DFT results

With DFT-r2SCAN, we obtain for Mo2Al (P-3m1, #164) a nearest neighbours (Mo–Mo) of 2.64 Å and a nearest neighbours (Al–Al) of 2.71 Å. With DFT-r2SCAN, we obtain for NbMoIrPt (Pmmm) a nearest neighbours (Ir–Pt) of 2.78 Å and a nearest neighbours (Nb–Mo) of 2.78 Å. Calculations on La3Sn (I4/mmm) with DFT-r2SCAN yield a nearest neighbours (La–La) of 3.51 Å and a nearest neighbours (La–Sn) of 3.51 Å. Calculations on Ba2RhAg (R3m, #160) with r2SCAN+rVV10 yield a nearest neighbours (Rh–Ag) of 2.66 Å, a nearest neighbours (Ba–Ag) of 3.33 Å and a nearest neighbours (Ba–Rh) of 3.33 Å.